transition-state theory on rev-vdW-DF2//r²SCAN+rVV10 (no better than guessing on published processes) predicts that the initial uptake of bis(ethylcyclopentadienyl)ruthenium with no inhibitor on uncovered Mo(110) compared with a SiOCH surrogate, methylated amorphous SiO₂ carrying 2.8 Si-bound CH₃ and 1.4 OH per nm² (precursor at 10 Pa) (remark: this method missed its lab check on sticking probabilities; first steps on ideal surfaces, not a film's selectivity; one patch of a glass that a learned potential made; the slab may have a lower form; this approach missed its lab check on selectivity; uptake on Mo(110) may be too high; uptake on SiOCH may be too high) has a log10 of the uptake rate on Mo(110) over that on SiOCH (250 °C) of 17.8 and a log10 of the uptake rate on Mo(110) over that on SiOCH (350 °C) of 15.0.